| Formula | Symmetry | System | Method | Result |
|---|---|---|---|---|
| N5 Nb4 V1 | P$\bar{6}$m2 | +2% biaxial strain in the (0001) plane | PET-OMat-S (machine-learned potential) | energy relative to the unstrained cell 17.24 meV/atom; mean in-plane stress, positive in tension 12.52 GPa |
| Ag3 Sb1 | P$\bar{6}$m2 | +1% biaxial strain in the (0001) plane | AM05 | energy relative to the unstrained cell 1.307 meV/atom; mean in-plane stress, positive in tension 1.116 GPa |
| ordered Hf$_{0.5}$Ti$_{0.5}$SnS$_4$ | C2/m | +3% shear strain between [100] and [010] | MACE-MPA-0+D3(BJ) (machine-learned potential) | energy relative to the unstrained cell 1.825 meV/atom; shear stress 0.885 GPa |
| Cr1 Mg2 Mo1 O8 | Amm2 | -2.25% uniaxial strain along [100] | PET-OMat-S (machine-learned potential) | energy relative to the unstrained cell 1.616 meV/atom; uniaxial stress, positive in tension -1.711 GPa |